First-principles data

At the PBEsol level, AlBN2 in P-4m2 shows a frequency of the highest optical mode at Γ in the computed cell of 939.6 1/cm. At the PBEsol level, MgZnO2 in P4/mmm shows a frequency of the highest optical mode at Γ in the computed cell of 494.0 1/cm and an alloy formation enthalpy from the Fm-3m parent compounds ZnO and MgO of -8.632 meV per atom. According to rigid-ion Morse (force field), ordered Sn0.125Ge0.125Si0.75O2 in Immm has a frequency of the highest optical mode at Γ in the computed cell of 1032 1/cm and an alloy formation enthalpy from the Cmmm parent compounds GeSi3O8 and SnSi3O8 of 5.238 meV per atom. According to Stillinger-Weber (force field), ordered CdS0.75Se0.25 in Amm2 has a frequency of the highest optical mode at Γ in the computed cell of 374.0 1/cm. At the PBE level, MoO3 in P4/nmm shows a frequency of the highest optical mode at Γ in the computed cell of 957.4 1/cm. At the PET-OMat-S (machine-learned potential) level, CsCl-type LiAg in Pm-3m shows a frequency of the highest optical mode at Γ in the computed cell of 325.3 1/cm. According to SevenNet-0 (machine-learned potential), Pb3Hf2TiO9 in Cm has a frequency of the highest optical mode at Γ in the computed cell of 777.5 1/cm. According to SevenNet-l3i5 (machine-learned potential), ordered Ba0.5Sr0.5ZrO3 in Imm2 has a frequency of the highest optical mode at Γ in the computed cell of 771.9 1/cm.